RbCdIrCl6 [P312] by HSE06 hybrid DFT (remark: doubtful) => average electron effective mass 4.22 m0
CsRbPdH2 [Cmcm] by N12 => average electron effective mass 0.38 m0
TlSe-type KInS2 by r2SCAN+SOC => average electron effective mass 0.31 m0
YScTaNbO8 [P2] by mBJ => average electron effective mass 2.68 m0
LaCuO3 [Ama2] by r2SCAN meta-GGA => average electron effective mass 2.49 m0
InGa3Al6As6Sb4 [C2] by DFT (PBEsol) => average electron effective mass 0.07 m0
AlGaTiO5 [Cmc21] by DFT (PBEsol) (remark: doubtful) => average electron effective mass 2.20 m0
Sr6As2PAt3 [C2/m] by r2SCAN meta-GGA (remark: doubtful: two programs disagree under PBEsol) => average electron effective mass 0.44 m0
Cs6KNaS4 [I-42m] by BEEF-vdW => average electron effective mass 0.36 m0
NaRhSe2 [R-3m] by TM => average electron effective mass 0.29 m0
Y2CBr2 [R-3m], sheet, 1 layer by rVV10 => average electron effective mass 0.35 m0
CaCdI4 [C2/m], sheet, 2 layers by HSE06+D3 (remark: doubtful) => average electron effective mass 0.44 m0
Au2BrI [P4_2cm], isolated sheet, thickness of 2 layers by HISS => average electron effective mass 0.95 m0
SnPbGeBr6 [P312] by DFT-LDA => average electron effective mass 0.33 m0
Na2PdZnO4 [P2/m] by DFT (PBEsol) (remark: doubtful: the gap is so narrow that the bands may be inverted) => average electron effective mass 0.60 m0
PbZnCd2SSe3 [Pm] by BLYP => average electron effective mass 0.70 m0
FrSnTe3 [P-1] by HSE06 hybrid DFT (remark: doubtful) => average electron effective mass 0.78 m0
Mg2GaSbN4 [Pmc21] by optPBE-vdW => average electron effective mass 0.14 m0
Mo3S3SeTe2 [Cm], sheet, 1 layer by vdW-DF3-opt1 => average electron effective mass 0.68 m0
WMo2S5Te [Cm], isolated sheet, thickness of 3 layers by HSE06+D3(BJ) => average electron effective mass 0.43 m0
In4GaP4As [Imm2] by r2SCAN meta-GGA => average electron effective mass 0.08 m0
Rb5CuBiSb [R3m] by TASK => average electron effective mass 0.27 m0
RbKSb2S4 [C2] by TASK (remark: doubtful) => average electron effective mass 0.98 m0
Ca2ZnCdAsP [Pm] by r2SCAN meta-GGA => average electron effective mass 0.34 m0